First-principles data

When the Ruddlesden–Popper (RP) compound Sr$_4$Ti$_3$O$_{10}$ ((001) film clamped to the lattice of SrMoO3, space group Aea2) is calculated with DD-PBE0 on r2SCAN+rVV10 geometries (remark: not checked against measurements; its symmetry isn't settled), the theoretical band gap is 3.6 eV. We ran LDA on ZrO$_2$:Gd (6.25 cat%) in the monoclinic P21/c phase with compensating V_O on 1.56% of sites (in-plane lattice fixed to the polar phase's (111) plane at +3% biaxial strain, most stable orientation of this phase, one Zr$_{30}$Gd$_2$O$_{63}$ special quasirandom structure) (remark: not checked against measurements; 4f levels left out) and found that its theoretical band gap (counting any defect levels) is 3.6 eV. We ran HSE06 on r2SCAN+rVV10 geometries on gallium and niobium co-doped tetragonal-phase ZrO$_2$ (P42/nmc), at 12.5% and 12.5% of cation sites, respectively (fully relaxed, single Zr$_{24}$Ga$_4$Nb$_4$O$_{64}$ SQS) (remark: not checked against measurements; the tetragonal cell is distorted, and is tetragonal only on average) and found that its theoretical band gap (counting any defect levels) is 4.6 eV. When layered hexagonal GaN doped with 50 cat% Sc, held flat (+3% biaxial strain relative to the wurtzite phase's (0001) plane, one Ga$_{24}$Sc$_{24}$N$_{48}$ SQS cell) is calculated with r²SCAN (remark: the same calculation in HSE06 missed its lab check), the theoretical band gap (counting any defect levels) is 1.7 eV. We ran HSE06 on r2SCAN+rVV10 geometries on polar Pca2₁ ZrO$_2$ containing Ba on 3.12% of cation sites together with compensating O-site vacancies on 1.56% of O sites (in-plane lattice fixed to the polar phase's (111) plane at -3% biaxial strain, most stable orientation of this phase, one Zr$_{31}$BaO$_{63}$ special quasirandom structure) (remark: not checked against measurements) and found that its theoretical band gap (counting any defect levels) is 5.2 eV. When Pca2₁ Hf$_{0.5}$Zr$_{0.5}$O$_2$ with La on 12.5% and Ta on 12.5% of the cation sites (fully relaxed, single Hf$_{12}$Zr$_{12}$La$_4$Ta$_4$O$_{64}$ SQS) is calculated with HSE06 on r2SCAN+rVV10 geometries (remark: not checked against measurements; the polar phase is strongly distorted), the theoretical band gap (counting any defect levels) is 5.3 eV. When the Ruddlesden–Popper (RP) compound Sr$_3$Ti$_2$O$_7$ (I4/mmm film in (001) orientation, strained +0.5% along both in-plane directions) is calculated with DD-PBE0 on r2SCAN+rVV10 geometries (remark: not checked against measurements), the theoretical band gap is 3.6 eV. When tetragonal Hf$_{0.5}$Zr$_{0.5}$O$_2$ in P42/nmc with Y at 6.25% of the cation sites, compensating O vacancies at 1.56% and non-compensating O vacancies at 1.56% of the O sites (fully relaxed, single Hf$_{15}$Zr$_{15}$Y$_2$O$_{62}$ SQS) is calculated with HSE06 (remark: not checked against measurements), the theoretical band gap (counting any defect levels) is 2.3 eV. When AlN in the NaCl (B1) structure containing 33.3% scandium on the metal sites (fully relaxed, single Al$_{32}$Sc$_{16}$N$_{48}$ SQS) is calculated with HSE06 on r2SCAN+rVV10 geometries (remark: this method missed its lab check), the theoretical band gap (counting any defect levels) is 2.5 eV. We ran HSE06 on r2SCAN+rVV10 geometries on ZrO$_2$:Lu (18.8 cat%) in the monoclinic P21/c phase with compensating V_O on 4.69% of sites (fully relaxed, single Zr$_{26}$Lu$_6$O$_{61}$ SQS) (remark: not checked against measurements; the monoclinic phase is strongly distorted) and found that its theoretical band gap (counting any defect levels) is 5.3 eV. When the monoclinic P21/c phase of Hf$_{0.5}$Zr$_{0.5}$O$_2$ with 6.25 cat.% Sc, a compensating O-vacancy site fraction of 1.56% and an uncompensated one of 3.12% (fully relaxed, single Hf$_{15}$Zr$_{15}$Sc$_2$O$_{61}$ SQS) is calculated with HSE06 on r2SCAN+rVV10 geometries (remark: not checked against measurements), the theoretical band gap (counting any defect levels) is 2.0 eV. We ran HSE06 on yttrium–germanium co-doped tetragonal Hf$_{0.5}$Zr$_{0.5}$O$_2$ (P42/nmc), on 12.5% and 6.25% of cation sites respectively, with 3.12% of O sites vacant as compensation (fully relaxed, single Hf$_{13}$Zr$_{13}$Y$_4$Ge$_2$O$_{62}$ SQS) (remark: not checked against measurements; the tetragonal cell is distorted, and is tetragonal only on average) and found that its theoretical band gap (counting any defect levels) is 5.5 eV.